According to r²SCAN, the Sc-Pd-In compound ScPdIn in P-62m, #189 has a heat of formation of -0.81 eV per atom.